Calculated properties

We ran r²SCAN on YAuAl4Si2 [R-3m] (remark: metallic, and in good metals electrons carry most of the heat) and found that its bulk over shear modulus is 1.71, its longitudinal sound speed is 5.91 km/s, its transverse sound speed is 3.39 km/s, its mean sound speed is 3.77 km/s, its Debye temperature is 417 K and its minimum lattice thermal conductivity is 0.98 W/(m K).